Si(100)-2×1:H, with a single H on every dimer atom, reaction Si-H* + GeCl4 → Si-Cl* + GeHCl3, 1.18 nm² cell; r²SCAN+rVV10 (remark: this method missed its lab check on barriers); activation barrier (from the adsorbed state) 1.37 eV; transition-state energy (relative to the separated reactants) 1.04 eV
(101) surface of α-cristobalite SiO₂ with 4.9 Q³ silanols per nm², reaction O-H* + InCl3 → O-InCl2* + HCl (first ligand exchange), 1.63 nm² cell; HSE06-D3(BJ)//r²SCAN+rVV10 with a ωB97M-V cluster correction (remark: r2SCAN+rVV10 missed its lab check on barriers); activation barrier (from the adsorbed state) 0.80 eV; transition-state energy (relative to the separated reactants) -0.61 eV; reverse barrier (from the adsorbed products) 0.12 eV; overall barrier (largest rise from any state to a later one, desorption included) 1.06 eV